C9H7P3 (P-1) was studied in r2SCAN+D3(BJ), where its average electron effective mass equals 1.63 m0.